When AuAg2 (C2/m) (-2.25% biaxial strain in the (001) plane) is calculated with EAM (force field) (remark: without LO-TO splitting), the top zone-centre optical mode is 177 cm⁻¹. When RhAsSe (P213) is calculated with DFT (r2SCAN), the atomic volume is 18 A^3/atom. We ran PET-OMAD-S (machine-learned potential) on ordered Ga0.4Al0.6N (R3m) and found that its C44 is 94.23 GPa, its Poisson's ratio νH in the Hill approximation is 0.259, its empirically estimated Vickers hardness is 16.41 GPa, its longitudinal wave velocity of the polycrystalline aggregate is 8.671 km s⁻¹, its polycrystalline shear wave velocity is 4.945 km s⁻¹ and its Debye temperature (elastic) is 739.1 K. We ran DFT-PBEsol on the Zr-Ag-Cu-Sn compound ZrAgCuSn (F-43m) (cell parameters taken from ZrRhCuSn) and found that its density of states within about 0.2 eV of the Fermi energy is 0.464 states/eV per atom and its mean Fermi speed is 4.555 10⁵ m/s. When the Ti-Nb-Mo-Zn compound TiNbMoZn (P4mm) (-3% [001] uniaxial strain) is calculated with DFT (r2SCAN), the lowest q = 0 optical phonon frequency ν_opt (minus sign if imaginary) is 147.3 cm⁻¹. We ran hybrid DFT (HSE06) on SrGeBr6 (Fm-3m) and found that its calculated lowest direct bandgap is 1.346 eV, its Voigt–Reuss–Hill shear modulus is 5.80 GPa, its E_Hill is 15.81 GPa, its C11 is 46.11 GPa, its C12 is 5.70 GPa and its C44 is 1.61 GPa. We ran MACE-MPA-0 (machine-learned potential) on Sr2NbO4 (I4/mmm) (remark: without LO-TO splitting) and found that its top zone-centre optical mode is 556 cm⁻¹. When ordered Cd2Se0.5S0.5Po (I-4) is calculated with DFT (LDA), the E_form is -0.3 eV/atom. When the Ta-Ir-Rh-Zn compound TaIrRhZn (I-4m2) (+1.5% [001] uniaxial strain) is calculated with OFR2, the atomic volume is 15 A^3/atom. We ran PBEsol+D3(BJ)-ATM+SOC on rutile SnO2 ((100) in-plane biaxial strain of +0.75%) and found that its lowest q = 0 optical phonon frequency ν_opt (minus sign if imaginary) is 99.71 cm⁻¹. We ran DFT-PBEsol on Sc2GaZr3N6 (scandium gallium zirconium nitride) (C2/m) and found that its longitudinal wave velocity of the polycrystalline aggregate is 8.304 km s⁻¹, its polycrystalline shear wave velocity is 4.914 km s⁻¹ and its Debye temperature (elastic) is 722.0 K. We ran HSE12 on Sc2SSe2 (Immm) (at 1 gigapascals) and found that its calculated lowest direct bandgap is 2.151 eV. We ran GAM on the Pt-Au-Cu-In compound PtAuCuIn (F222) and found that its atomic volume is 17 A^3/atom. When NaYIn2Br6 (sodium yttrium indium bromide) (R3) is calculated with DFT (LDA), the E_form is -1.6 eV/atom. When MgCd3Te4 (P3m1) is calculated with hybrid DFT (HSE06), the atomic volume is 35 A^3/atom. When the Nd-Ni-Ga compound Nd2Ni2Ga (Immm) is calculated with DFT-PBEsol, the magnetization M is 1.4 μB/atom. When CdSn2Br6 (C2/m) is calculated with SCAN+rVV10, the E_form is -1.0 eV/atom. We ran MACE-MPA-0 (machine-learned potential) on PdInSb (palladium indium antimonide) (P4/nmm) and found that its C44 is 18.39 GPa, its Poisson's ratio νH in the Hill approximation is 0.378, its longitudinal wave velocity of the polycrystalline aggregate is 3.359 km s⁻¹, its polycrystalline shear wave velocity is 1.487 km s⁻¹ and its Debye temperature (elastic) is 174.5 K. When HgAu2GeS2Se2 (C2) is calculated with DFT (r2SCAN), the average distance from the Au site to its 4 nearest neighbors is 2.718 Å. We ran DFT (r2SCAN) on Sc6AlN7 (scandium aluminum nitride) (Immm) and found that its E_form is -2.0 eV/atom. When ordered Ta0.75Nb0.25CoGe (P-43m) is calculated with DFT (r2SCAN) (remark: without LO-TO splitting), the top zone-centre optical mode is 320 cm⁻¹. We ran DFT (r2SCAN) on AgCu2AuSn2 (I4mm) and found that its E_form is 0.0 eV/atom. When Sc2MgSeS2Te (P1) is calculated with SevenNet-0 (machine-learned potential), the lowest q = 0 optical phonon frequency ν_opt (minus sign if imaginary) is 62.12 cm⁻¹. We ran DFT-PBEsol on Ba2OsBiO6 (barium osmium bismuth oxide) (R-3) (at 6 gigapascals) (remark: not the ground state) and found that its magnetization M is 0.3 μB/atom. When the Rh-Pd-Cu-Al compound RhPdCuAl (F-43m) ((111) in-plane biaxial strain of +1%) is calculated with PET-OMAD-S (machine-learned potential), the energy relative to the unstrained structure is 2.805 meV/atom and the half-trace of the in-plane stress tensor (compression negative) is 3.404 GPa. We ran DFT (r2SCAN) on SrSn4Se5 (strontium tin selenide) (Immm) (-3% [010] uniaxial strain) and found that its d_max from Sr to its first coordination shell is 3.117 Å and its mean transverse normal strain is 0.278 %. We ran DFT-PBEsol on InAgC4N4 (P-43m) (at 6 gigapascals) and found that its calculated lowest direct bandgap is 4.030 eV. We ran MACE-MPA-0 (machine-learned potential) on LiCo2Si (Fm-3m) and found that its E_form is -0.4 eV/atom. We ran WC on SrCdO2 (R-3m) (remark: doubtful: it includes the strain energy of another functional's geometry) and found that its E_form is -1.9 eV/atom. When BaLaTe2 (R-3m) is calculated with SevenNet-0 (machine-learned potential), the C44 is 22.96 GPa, the Poisson's ratio νH in the Hill approximation is 0.341, the longitudinal wave velocity of the polycrystalline aggregate is 3.136 km s⁻¹, the polycrystalline shear wave velocity is 1.540 km s⁻¹ and the Debye temperature (elastic) is 151.4 K. When BaCaS2 (P63/mmc) is calculated with HISS, the lowest q = 0 optical phonon frequency ν_opt (minus sign if imaginary) is 60.51 cm⁻¹. We ran HSE06+BSE on BaGeF6 (R-3m) and found that its lowest direct exciton binding energy is 2.265 eV, its lowest bright exciton energy is 7.078 eV and its real part of the complex refractive index at 589 nm with excitonic effects is 1.562.